Simulation summary

| Formula | Symmetry | Functional | ΔE(VB1–VB2) [eV] |
|---|---|---|---|
| Ba6Bi2AsN | P21/c | r²SCAN+rVV10 | 0.00 |
| orthorhombic RbNaPtP<sub>2</sub> | Cmcm, orthorhombic | r²SCAN | 0.92 |
| monoclinic Ca<sub>2</sub>MgMoO<sub>6</sub> | P2<sub>1</sub>/c, monoclinic | r²SCAN | 0.00 |
| triclinic C<sub>12</sub>H<sub>12</sub>N<sub>4</sub>O<sub>2</sub>S | P-1, triclinic | r²SCAN+rVV10 | 0.00 |
| monoclinic C<sub>6</sub>H<sub>4</sub>Cl<sub>2</sub>O<sub>2</sub> | P2<sub>1</sub>/c, monoclinic | r²SCAN+rVV10 | 0.00 |
| monoclinic LiPb<sub>2</sub>BiSe<sub>4</sub> | P2/m, monoclinic | r²SCAN+rVV10 | 0.76 |
| monoclinic Na<sub>2</sub>BaCeCl<sub>8</sub> | P2/m, monoclinic | r²SCAN+rVV10 | 0.33 |
| monoclinic C<sub>7</sub>H<sub>6</sub>Cl<sub>2</sub>N<sub>2</sub>O | P2<sub>1</sub>/c, monoclinic | r²SCAN+rVV10 | 0.00 |